Simulation summary

PBEsol+DMFT gives a neutral Cu interstitial in Ag2MnGeS4 in I-4 (32-atom cell) a maximum dynamically screened moment of a d shell in the paramagnetic state of 4.731 μB and a maximum equal-time d-shell moment of 4.761 μB.

PBEsol+DMFT gives tetragonal Al4 Co1 Ir2 Ni1 in #123 a maximum dynamically screened moment of a d shell in the paramagnetic state of 0.341 μB and a maximum equal-time d-shell moment of 1.356 μB.

PBEsol+DMFT predicts that Sc2Cr2CSi2 in C2/m has a maximum dynamically screened moment of a d shell in the paramagnetic state of 0.149 μB, a maximum equal-time d-shell moment of 1.897 μB and a quasiparticle mass renormalisation of 1.172.

PBEsol+DMFT gives tetragonal Ga1 Hf2 Ni2 (100) in #127 (10.3 Å thick layer) a maximum dynamically screened moment of a d shell in the paramagnetic state of 0.051 μB, a maximum equal-time d-shell moment of 1.046 μB and a quasiparticle mass renormalisation of 1.077.

PBEsol+DMFT gives orthorhombic C1 Hf1 Ti2 in #65 a maximum dynamically screened moment of a d shell in the paramagnetic state of 0.124 μB, a maximum equal-time d-shell moment of 1.589 μB and a quasiparticle mass renormalisation of 1.122.

PBEsol+DMFT predicts that a copper-on-iron substitution (Cu_{Fe}) in CsCl-type CoFe (on 1 of 16 sublattice sites) has a maximum dynamically screened moment of a d shell in the paramagnetic state of 2.443 μB and a maximum equal-time d-shell moment of 2.698 μB.

PBEsol+DMFT gives CrHfCN in Cm a maximum dynamically screened moment of a d shell in the paramagnetic state of 2.624 μB and a maximum equal-time d-shell moment of 2.965 μB.

PBEsol+DMFT gives tetragonal Ni1 Si1 Zr1 (001) in #139 (12.9 Å thick layer) a maximum dynamically screened moment of a d shell in the paramagnetic state of 0.070 μB, a maximum equal-time d-shell moment of 1.010 μB and a quasiparticle mass renormalisation of 1.143.

PBEsol+DMFT gives tetragonal As1 Ca1 N1 Ni1 (100) in #129 (5.5 Å thick layer) a maximum dynamically screened moment of a d shell in the paramagnetic state of 0.025 μB, a maximum equal-time d-shell moment of 0.701 μB and a quasiparticle mass renormalisation of 1.023.

PBEsol+DMFT predicts that rhombohedral Ba3 Na1 O6 Ru1 in #167 (remark: not the ground state) has a maximum dynamically screened moment of a d shell in the paramagnetic state of 2.378 μB and a maximum equal-time d-shell moment of 2.695 μB.

PBEsol+DMFT gives Ga substituting for Pb in MgRuPb2O6 in C2/m (1 in 6) a maximum dynamically screened moment of a d shell in the paramagnetic state of 2.203 μB and a maximum equal-time d-shell moment of 2.559 μB.

PBEsol+DMFT predicts that K2ScRuO6 in Fm-3m has a maximum dynamically screened moment of a d shell in the paramagnetic state of 0.358 μB and a maximum equal-time d-shell moment of 1.734 μB.

PBEsol+DMFT predicts that tetragonal Co8 Mo1 (110) in #139 (15.8 Å thick layer) has a maximum dynamically screened moment of a d shell in the paramagnetic state of 0.917 μB, a maximum equal-time d-shell moment of 1.764 μB and a quasiparticle mass renormalisation of 2.087.

PBEsol+DMFT gives BaLaCuO4 in I4mm a maximum dynamically screened moment of a d shell in the paramagnetic state of 0.180 μB and a maximum equal-time d-shell moment of 0.930 μB.

PBEsol+DMFT gives monoclinic Ca4 O11 Ti4 in #6 a maximum dynamically screened moment of a d shell in the paramagnetic state of 0.144 μB and a maximum equal-time d-shell moment of 1.246 μB.

PBEsol+DMFT predicts that hexagonal Co4 Ni1 Pd1 in #187 has a maximum dynamically screened moment of a d shell in the paramagnetic state of 1.036 μB, a maximum equal-time d-shell moment of 1.696 μB and a quasiparticle mass renormalisation of 2.400.

PBEsol+DMFT gives cubic Co8 Mn3 Si5 in #221 a maximum dynamically screened moment of a d shell in the paramagnetic state of 3.334 μB and a maximum equal-time d-shell moment of 3.525 μB.

PBEsol+DMFT gives MoPtNi6 in Fmmm a maximum dynamically screened moment of a d shell in the paramagnetic state of 0.168 μB, a maximum equal-time d-shell moment of 1.799 μB and a quasiparticle mass renormalisation of 1.572.

PBEsol+DMFT gives cubic B1 Co6 Hf2 (111) in #225 (17.2 Å thick layer) a maximum dynamically screened moment of a d shell in the paramagnetic state of 0.543 μB, a maximum equal-time d-shell moment of 1.493 μB and a quasiparticle mass renormalisation of 1.742.

PBEsol+DMFT gives Pb substituting for Fe in FeAsO4 in Pmn21 (1 in 4) (remark: not the ground state) a maximum dynamically screened moment of a d shell in the paramagnetic state of 4.672 μB and a maximum equal-time d-shell moment of 4.704 μB.

PBEsol+DMFT gives a neutral platinum vacancy (V_{Pt}) (next to 2 Pt, 8 Si and 4 W) in tetragonal Pt2 Si4 Ti1 W1 in #123 (supercell of 32 atoms) a maximum dynamically screened moment of a d shell in the paramagnetic state of 0.206 μB and a maximum equal-time d-shell moment of 1.642 μB.

PBEsol+DMFT predicts that eta-Mn3N2 (remark: not the ground state) has a maximum dynamically screened moment of a d shell in the paramagnetic state of 4.089 μB and a maximum equal-time d-shell moment of 4.211 μB.

PBEsol+DMFT predicts that trigonal Cr1 Fe3 Sb4 in #164 has a maximum dynamically screened moment of a d shell in the paramagnetic state of 3.506 μB and a maximum equal-time d-shell moment of 3.731 μB.

PBEsol+DMFT gives a nickel-on-iron substitution (Ni_{Fe}) in monoclinic Ca1 Fe1 O5 Sb1 in #15 (on 1 of 4 sublattice sites) a maximum dynamically screened moment of a d shell in the paramagnetic state of 4.653 μB and a maximum equal-time d-shell moment of 4.685 μB.